At the r²SCAN+U level, Cs3Mo6O38P10 in P-1 shows an unscreened plasma frequency of 0.59 eV, an rms electron group velocity at EF of 1.79 ×10⁵ m/s, a ρλ of 254 ×10⁻¹⁶ Ω m², an ωp,min of 0.06 eV, a plasma frequency along the direction where it is highest of 1.02 eV and a ρλ product along the best axis of 85.3 ×10⁻¹⁶ Ω m².

According to r2SCAN, AgCoSe2 in R3m has a nearest-neighbour Co–Se distance of 2.38 Å and a nearest-neighbour Ag–Se distance of 2.54 Å.

According to r2SCAN, Ni15TiGe4 in P4/mmm has an interband imaginary permittivity ε″ at 3 eV of 13 and an interband imaginary permittivity ε″ at 5 eV of 8.5.

At the r2SCAN level, SnAgLa2 in P4/mmm shows an unscreened Drude plasma frequency ħω_p of 3.12 eV, an unscreened plasma energy (minimum over polarisation directions) of 2.89 eV, a lowest plasmon energy of 11.40 eV, a localised surface plasmon Q factor (−ε1/ε2) for 633 nm light of 0.13, a solar energy absorption of an opaque layer of 46 % and a light transmittance τv of a 10 nm layer of 32 %.